Ti6N (P-31m), (10-10) slab by r2SCAN → E_surf 1.98 J/m2
TaReSi (Pnma), (111) slab by r²SCAN+rVV10 → E_surf 2.73 J/m2
α-MnB2O4, (10-1) slab by r²SCAN+U → E_surf 1.01 J/m2
Ca5LaGeSbN2 (Pmmm), (010) slab by r2SCAN → E_surf 0.90 J/m2
Li5MgPb3 (P3m1), (01-13) slab by r2SCAN → E_surf 0.49 J/m2
TaNi (R-3m), (01-18) slab by r2SCAN → E_surf 2.84 J/m2
LiCu2S2 (P-3m1), (0001) surface by r2SCAN → E_surf 0.34 J/m2
Nb3GaC2 (P63/mmc), (10-10) slab by r2SCAN → E_surf 2.02 J/m2